DFT results

## B1-phase AlN with Mg occupying 25% and Ge occupying 25% of cation sites, σ = 0, single SQS configuration, Al24Mg12Ge12N48
LDA results
remark: the same calculation in r2SCAN+rVV10 missed its lab check
energy relative to the wurtzite phase: 245.2 meV per formula unit

## cation-deficient rocksalt ZnO with 4.17% Si and 4.17% compensating vacancies on the cation sublattice, σ = 0, single SQS configuration, Zn44Si2O48
HSE06 on r2SCAN+rVV10 geometries results
remark: the same calculation in r2SCAN+rVV10 missed its lab check
energy relative to the wurtzite phase: 216.2 meV per formula unit

## cubic (B1) AlN with 4.17% cation-site Zn and 4.17% anion-site O substitution, σ = 0, single SQS configuration, Al46Zn2N46O2
LDA results
remark: the same calculation in r2SCAN+rVV10 missed its lab check
energy relative to the wurtzite phase: 214.6 meV per formula unit

## (Li, Si) co-doped layered hexagonal AlN with 8.33% Li and 16.7% Si on the cation sites, layers held flat, σ = 0, single SQS configuration, Al36Si8Li4N48
r2SCAN+rVV10 results
remark: not checked against measurements
energy relative to the wurtzite phase: 257.8 meV per formula unit

## zb-AlN:Ca,Sn with Ca on 4.17% and Sn on 4.17% of cation sites, σ = 0, single SQS configuration, Al44Ca2Sn2N48
LDA results
remark: not checked against measurements
energy relative to the wurtzite phase: 57.1 meV per formula unit

## layered hexagonal (held flat) AlN with Mg on 25% of the cation sites and Zr on 25% of the cation sites, with the dopants filling adjacent basal planes in turn, stress-free, Al24Mg12Zr12N48 cell
LDA results
remark: not checked against measurements
energy relative to the wurtzite phase: -11.0 meV per formula unit

## (Mg, Hf) co-doped layered hexagonal Al0.75Sc0.25N with 4.17% Mg and 4.17% Hf on the cation sites, layers held flat, σ = 0, single SQS configuration, Al32Sc12Hf2Mg2N48
PBEsol results
remark: not checked against measurements
energy relative to the wurtzite phase: 46.8 meV per formula unit

## B1-phase GaN with Sr occupying 4.17% and Ti occupying 4.17% of cation sites, σ = 0, single SQS configuration, Ga44Sr2Ti2N48
HSE06 on r2SCAN+rVV10 geometries results
remark: the same calculation in r2SCAN+rVV10 missed its lab check
energy relative to the wurtzite phase: 848.9 meV per formula unit

## rock salt ZnO with Li on 25% of the cation sites and Al on 25% of the cation sites, stress-free, one quasi-random Zn24Li12Al12O48 cell
LDA results
remark: the same calculation in r2SCAN+rVV10 missed its lab check
energy relative to the wurtzite phase: -29.1 meV per formula unit

## B1-phase AlN with Zn occupying 25% and Sn occupying 25% of cation sites, σ = 0, single SQS configuration, Al24Zn12Sn12N48
r2SCAN+rVV10 results
remark: this method missed its lab check
energy relative to the wurtzite phase: 427.5 meV per formula unit

## rock salt AlN with As on 2.08% of the anion sites, Al48N47As cell at its equilibrium lattice parameters
LDA results
remark: the same calculation in r2SCAN+rVV10 missed its lab check
energy relative to the wurtzite phase: 257.4 meV per formula unit

## rock salt Al0.67Sc0.33N with Ca on 4.17% of the cation sites and Ti on 4.17% of the cation sites, stress-free, one quasi-random Al28Sc16Ti2Ca2N48 cell
r²SCAN results
remark: the same calculation in r2SCAN+rVV10 missed its lab check
energy relative to the wurtzite phase: 130.7 meV per formula unit